First-principles data

According to HISS, Ca$_2$MgVO$_4$ (Cmmm) (remark: not the ground state) has an average electron effective mass of 0.37 m_e.
According to vdW-DF-cx, NaGaH4 (F-43m) has an average electron effective mass of 0.45 m_e.
According to HLE17, ZrSe$_2$Cl$_2$ (P$\bar{1}$) (remark: doubtful) has an average electron effective mass of 3.15 m_e.
At the r2SCAN+D3(BJ) level, YHI$_2$ (P6$_3$/mmc) shows an average electron effective mass of 0.77 m_e.
According to DFT-r2SCAN, Ba$_2$CuO$_2$F (R$\bar{3}$m) has an average electron effective mass of 1.19 m_e.
At the DFT-r2SCAN level, Cd$_6$Te$_5$Se (Cm) shows an average electron effective mass of 0.09 m_e.
At the DFT-r2SCAN level, Sr$_3$Be$_3$SbAs$_2$H$_3$ (R3) shows an average electron effective mass of 0.52 m_e.
According to DFT-r2SCAN, In$_2$Al$_2$PSbAs$_2$ (Pm) has an average electron effective mass of 0.11 m_e.
According to DFT-r2SCAN, Y$_2$C$_3$N$_6$ (C2/m) has an average electron effective mass of 0.80 m_e.
According to DFT-PBEsol, MgGa$_2$GeN$_4$ (Pm) has an average electron effective mass of 0.19 m_e.
According to vdW-DF-C09, Zn$_4$As$_2$IBr (I$\bar{4}$) has an average electron effective mass of 0.10 m_e.
At the DFT (LDA) level, Al$_4$InP$_3$Se$_3$ (Pmm2) shows an average electron effective mass of 0.37 m_e.
At the DFT-r2SCAN level, Ag$_2$TiSeTe$_2$ (Cmc2$_1$) shows an average electron effective mass of 0.68 m_e.
At the r2SCAN+D3(BJ) level, Mg$_2$Al$_2$S$_2$Se$_3$ (P$\bar{3}$m1) shows an average electron effective mass of 0.39 m_e.
At the DFT-r2SCAN level, potassium metaarsenate (R$\bar{3}$) shows an average electron effective mass of 0.49 m_e.
At the SCAN+rVV10 level, barium indium oxide (P4/mmm) shows an average electron effective mass of 0.21 m_e.